| Crystal | System | Functional | Remark | Nuclear quadrupole coupling constant C_Q of ⁶⁷Zn [MHz] |
|---|---|---|---|---|
| a-InGaZnO<sub>4</sub> (cooling rate 270 K/ps) | Zn atom (bonded to 4 O at 1.91 to 2.25 Å), quenched structure 7, no defects | HSE06 on r²SCAN geometries | such values missed their lab check; a learned potential made the glass | -29.1 |